RuPtAg in P4/nmm
functional: r²SCAN
interband part of Im ε(ω) at a photon energy of 0.5 eV: 114
interband part of Im ε(ω) at a photon energy of 0.75 eV: 93
interband part of Im ε(ω) at a photon energy of 1 eV: 71
interband part of Im ε(ω) at a photon energy of 1.25 eV: 51
interband part of Im ε(ω) at a photon energy of 1.5 eV: 47
interband part of Im ε(ω) at a photon energy of 2 eV: 33

ordered Hf0.8Ti0.2Ru in P4/mmm
functional: r²SCAN
interband part of Im ε(ω) at a photon energy of 0.5 eV: 22
interband part of Im ε(ω) at a photon energy of 0.75 eV: 30
interband part of Im ε(ω) at a photon energy of 1 eV: 24
interband part of Im ε(ω) at a photon energy of 1.25 eV: 21
interband part of Im ε(ω) at a photon energy of 1.5 eV: 21
interband part of Im ε(ω) at a photon energy of 2 eV: 26